Computed values

Crystal  Symmetry  Case  Functional  Remark  Result
YSc2In2N5  R3m  (0001) in-plane biaxial strain of +2%  DFT (PBEsol)  -  energy relative to the unstrained cell 12.20 meV/atom; mean in-plane stress, positive in tension 7.802 GPa
MnZrO3  R3c  (0001) in-plane biaxial strain of -1%  rigid-ion Morse (force field)  -  energy relative to the unstrained cell 2.069 meV/atom; mean in-plane stress, positive in tension -2.696 GPa
Mo4S3Te5  Pm  +3% (001) biaxial strain, out-of-plane dimension fixed  PBE+D3(BJ)  doubtful  energy relative to the unstrained cell 21.44 meV/atom
Cu2OSe  P-4m2  +2.25% shear strain between [100] and [001]  MACE-MPA-0 (machine-learned potential)  -  energy relative to the unstrained cell 0.085 meV/atom; shear stress 0.079 GPa